Compound	Space group	Case	Method	Remark	Result	measured
B₁₂CaSn	Fm-3m	substitutional carbon impurity at the boron site, 1/48 substitution	hybrid DFT (HSE06)	-	substitution energy E_sub 1.02 eV	-
IrPt₄Sc₅	P4/mmm	-	PET-OMat-S (machine-learned potential)	-	mean atomic volume 17.8 Å³ per atom	-
cubic CdSe	F-43m	-	DFT-LDA	doubtful: it includes the strain energy of another functional's geometry	formation energy per atom -0.51 eV per atom	CdSe (α, P63mc): formation enthalpy = -141.9 kJ/mol (298.15 K, from vapour pressure at 813-1013 K, Knudsen effusion)
AsIn₅P₂Sb₂(100) slab	Imm2	slab thickness = 6.5 Å	DFT-LDA	-	ionisation energy 5.09 eV	-
C₇HfNb₂Ta₄	C2/m	neutral nitrogen at an interstitial site, 28-atom supercell, elemental reference states	DFT (PBEsol)	-	formation enthalpy 3.58 eV	-
AlAs₃Ga₆P₄	Imm2	substitutional silicon impurity at the phosphorus site (site 2 of 4), 1/8 substitution	DFT (r2SCAN)	-	lattice parameter a 3.918 angstrom; lattice constant b 3.919 angstrom; lattice constant c 39.12 angstrom; mean dopant-site bond length (CN = 4) 2.391 angstrom; volume change per atom 0.641 %	-
Y4SiSeS2	P2/m	Hf substituting for Y (next to 3 S, 1 Se and 2 Si), 1 in 16	DFT (PBEsol)	-	substitution energy E_sub 1.43 eV	-
Ag₂Gd(110) slab	I4/mmm	slab thickness = 13.0 Å	DFT (PBEsol)	-	WF 3.49 eV	-
ScIrGa2	P21/m	-	optPBE-vdW	-	density of states N(E) averaged over approximately E_F ± 0.4 eV 0.575 states/eV per atom	-
CrN₃Zr₂(010) slab	Immm	slab thickness = 9.0 Å	hybrid DFT (HSE06)	-	computed band gap E_g 0.00 eV	-
F₇In₃Se	-	substitutional bromine impurity at the fluorine site (site 1 of 3) in a sheet, 1/21 substitution	r²SCAN+rVV10	doubtful	EA 4.16 eV	-
Ta2Ru	P4/mmm	(110) surface, 6.7 Å film	BEEF-vdW	-	WF 4.71 eV	-
Mg₅Zn₄(100) slab	I4/mmm	slab thickness = 17.5 Å	DFT (PBEsol)	-	density of states N(E) averaged over approximately E_F ± 0.2 eV 0.399 states/eV per atom	-
Nb₃Ni₅Sb₅(100) slab	C2	slab thickness = 4.6 Å	DFT (r2SCAN)	-	mean nearest-neighbour (NN) spacing 2.459 angstrom; geometric slab thickness excluding atomic radii 3.645 angstrom; shortest interatomic distance 2.365 angstrom	-
Mg2ZrO4	C2/m	-	optB86b-vdW	-	electron effective mass 0.77 m0	-
FeGaMnNi(110) slab	F-43m	slab thickness = 8.0 Å	DFT (r2SCAN)	-	density of states N(E) averaged over approximately E_F ± 0.2 eV 0.575 states/eV per atom; DOS spin polarization near E_F -9.75 %; highest spin magnetic moment among all atomic sites 3.737 Bohr magnetons	-
Au₈Ga₃Sn₂(100) slab	C2/m	slab thickness = 20.0 Å	hybrid DFT (HSE06)	-	computed band gap E_g 0.00 eV	-
Mg₂Pd₄Sn₃	C2/m	-	hybrid DFT (HSE06)	doubtful: it includes the strain energy of another functional's geometry	formation energy per atom -0.75 eV per atom	-
Co4Ag5Cu3	P3m1	-	optB88-vdW	-	density of states N(E) averaged over approximately E_F ± 0.4 eV 0.725 states/eV per atom; DOS spin polarization near E_F -55.12 %; highest spin magnetic moment among all atomic sites 1.696 Bohr magnetons	-
As₇In₈P	Cm	substitutional lead impurity at the indium site (site 5 of 8), 1/16 substitution	r²SCAN+rVV10	-	computed HOMO-LUMO gap 0.000 eV	-
LaY3Ag2	P4/mmm	(110) surface, 10.1 Å film	DFT (PBEsol)	-	density of states N(E) averaged over approximately E_F ± 0.2 eV 1.089 states/eV per atom	-
Au₂Cu₃Pt₂	P-1	neutral platinum on the copper site (next to 4 Au, 6 Cu and 2 Pt), 28-atom supercell, elemental reference states	DFT (PBEsol)	-	formation enthalpy 0.16 eV	-
Co₂Mn₃O₈	C2/m	-	DFT (r2SCAN)	-	highest spin magnetic moment among all atomic sites 2.637 Bohr magnetons	-
CHf₂N₄SiZr₆	C2	-	DFT (PBEsol)	-	density of states N(E) averaged over approximately E_F ± 0.4 eV 0.518 states/eV per atom; alloy formation enthalpy from the Imm2 parent compounds HfZr₃CN₂ and HfZr₃SiN₂ -3.727 meV per atom	-